{"formula": "intermetallic CaNiGa6", "sg": "P4/mmm", "case": "zinc replacing gallium (Zn_Ga) (5-fold site), 1 in every 24 substituted", "xc": "GGA-PBEsol", "remark": "doubtful: the average over energy may be far from the value at the Fermi level itself, and can even change the other way", "near-Fermi-level density of states (DOS, window half-width ≈ 0.4 eV) [states/eV per atom]": 0.278}
{"formula": "Mg4In2N (magnesium indium nitride)", "sg": "I4_1/amd", "case": "neutral magnesium monovacancy (V_Mg) (11-fold site), simulation box of 28 atoms", "xc": "r²SCAN", "near-Fermi-level density of states (DOS, window half-width ≈ 0.4 eV) [states/eV per atom]": 0.247}
{"formula": "Ta2Nb4As3P3", "sg": "Cm", "case": "vanadium replacing niobium (site 1 of 4), 1 in every 12 substituted", "xc": "r2SCAN+SOC", "near-Fermi-level density of states (DOS, window half-width ≈ 0.4 eV) [states/eV per atom]": 0.240}
{"formula": "cubic Laves phase Mg2Th", "xc": "GGA-PBEsol", "near-Fermi-level density of states (DOS, window half-width ≈ 0.4 eV) [states/eV per atom]": 0.988}
{"formula": "NbWS3Se", "sg": "P3m1", "case": "neutral S vacancy (site 1 of 6), 48-atom cell", "xc": "LDA", "near-Fermi-level density of states (DOS, window half-width ≈ 0.4 eV) [states/eV per atom]": 0.410}
{"formula": "Ti2C (titanium carbide)", "sg": "I4_1/amd", "case": "boron replacing carbon (B_C), 1 in every 8 substituted", "xc": "HSE12s", "near-Fermi-level density of states (DOS, window half-width ≈ 0.4 eV) [states/eV per atom]": 0.408}
{"formula": "intermetallic Ba6Pt2PdAu", "sg": "R3", "case": "neutral palladium-on-platinum antisite defect (Pd_Pt) (site 1 of 2), simulation box of 30 atoms", "xc": "r²SCAN", "near-Fermi-level density of states (DOS, window half-width ≈ 0.4 eV) [states/eV per atom]": 0.600}
{"formula": "intermetallic RuRh7Pt4", "sg": "P-3m1", "case": "gold replacing rhodium (Au_Rh) (site 4 of 4), Au doping level: 14.3%", "xc": "vdW-DF3-opt1", "near-Fermi-level density of states (DOS, window half-width ≈ 0.4 eV) [states/eV per atom]": 1.384}